Computed values

An ordered monolayer of the aminosilane C6H17NSi (O-H* + R-SiMe2(NMe2) → O-SiMe2R* + HNMe2, R = ethyl) on (0001) face of 4H-SiC fully covered with OH, one on each surface Si atom (2.44 molecules per nm², 1 per cell) was studied in rev-vdW-DF2 (remark: on the hexagonally stacked one of this polytype's two terraces), where its mean number of bonds to the surface equals 1 per molecule and its bond length from the molecule's Si to the surface's O equals 1.68 Å.
Within rev-vdW-DF2, an ordered monolayer of the thiol C6HF5S (R-SH → RS* + ½ H2, R = pentafluorophenyl) on pristine Ni(111) (2.75 molecules per nm², 1 per cell) (remark: a lower structure may have been missed) is found to have a mean number of bonds to the surface of 4 per molecule, a bond length from the molecule's C to the surface's Ni of 2.11 Å and a mean bond length from the molecule's S to the surface's Ni of 2.20 Å.
An ordered monolayer of the phosphonic acid C6H7O3P (R-PO(OH)2 → RPO3H* + ½ H2, R = phenyl) on bare Ag(111) (4.63 molecules per nm², 2 per cell) was studied in rev-vdW-DF2, where its mean number of bonds to the surface equals 3 per molecule and its mean bond length from the molecule's O to the surface's Ag equals 2.35 Å.
An ordered monolayer of the phosphonic acid C6H2F5O3P (R-PO(OH)2 → RPO3H* + ½ H2, R = pentafluorophenyl) on pristine Al(111) (3.63 molecules per nm², 2 per cell) was studied in rev-vdW-DF2, where its mean number of bonds to the surface equals 2 per molecule and its mean bond length from the molecule's O to the surface's Al equals 1.94 Å.
Within rev-vdW-DF2, an ordered monolayer of the thiol C6H6S (R-SH → RS* + ½ H2, R = phenyl) on pristine RuAl(110) (3.19 molecules per nm², 2 per cell) (remark: r2SCAN+rVV10's magnetism here may be an artefact; a ring has leant over, and binds through its carbons) is found to have a mean number of bonds to the surface of 5.5 per molecule, a mean bond length from the molecule's S to the surface's Ru of 2.34 Å, a mean bond length from the molecule's C to the surface's Ru of 2.28 Å, a bond length from the molecule's C to the surface's Al of 2.30 Å and a bond length from the molecule's S to the surface's Al of 2.54 Å.
An ordered monolayer of the carboxylic acid C8H8O2 (R-COOH → RCOO* + ½ H2, R = benzyl) on pristine TiN(100) (3.2 molecules per nm², 2 per cell) was studied in rev-vdW-DF2, where its mean number of bonds to the surface equals 2 per molecule and its mean bond length from the molecule's O to the surface's Ti equals 2.08 Å.
Within rev-vdW-DF2, an ordered monolayer of the carboxylic acid C7HF5O2 (R-COOH → RCOO* + ½ H2, R = pentafluorophenyl) on pristine Co(0001) (3.81 molecules per nm², 2 per cell) is found to have a mean number of bonds to the surface of 2 per molecule and a mean bond length from the molecule's O to the surface's Co of 1.96 Å.